Calculated properties

With hybrid DFT (HSE06), we obtain for CdHgZn2Te4 (space group Amm2) (Cm order with 46% unlike pairs) a density of 6.178 g/cm³, a mean NN distance of 2.716 angstrom, a lattice parameter a of 8.976 angstrom, a b-axis length of 8.989 angstrom and a unit-cell parameter c of 12.71 angstrom.
Calculations on TaNb2VO10 (space group Cm) with PET-OMAD-S+D3(BJ) (machine-learned potential) yield a lowest ω_opt(Γ) (< 0 if imaginary) of -167.8 cm⁻¹.
With PET-OMat-S (machine-learned potential), we obtain for Sr3Cd2SnGe (space group C2/m) a polycrystalline shear wave velocity of 1.682 km s⁻¹ and a ΘD (elastic) of 175.2 K.
With hybrid DFT (HSE06), we obtain for Cu3AgGa2Al2Te8 (space group C2) a calculated direct gap Eg,dir of 1.022 eV.